Compound; Space group; Functional; Volume-normalized absorption cross section of a small nanosphere in water (400–700 nm) [μm²/μm³]; Volume-normalized absorption cross section of a small nanosphere in water (700–1350 nm) [μm²/μm³]
Al4PtSr; Cmcm; r²SCAN; 17; 4.3
Ga3GeRu4; Pmmm; r²SCAN; 15; 12
CuIr5Ti6; Immm; r²SCAN; 11; 4.5
N2SnTi3; P63/mmc; r²SCAN; 19; 3.8
CInSc2Ti; P4/mmm; r²SCAN; 12; 3.1
CoGeMg; P4/nmm; r²SCAN; 18; 7.3
Ag10BaIn2; Fmmm; r²SCAN; 23; 2.5
Nb3O; R-3c; r²SCAN; 10; 4.3
In4Mg2Sr; I4/mmm; r²SCAN; 11; 3.5
Ag3AuMg; Cmcm; r²SCAN; 36; 1.1
GaZn5; P4/mmm; r²SCAN; 5.2; 0.52
CuLaYZn; F-43m; r²SCAN; 20; 6.7
LaRhPdSn; P-6m2; r²SCAN; 22; 8.2
LaSn6Sr; R-3m; r²SCAN; 14; 3.0
Ca3Ga3In; C2/m; r²SCAN; 17; 5.5
Ag3AsSe4; P-43m; r2SCAN+rVV10; 10; 8.0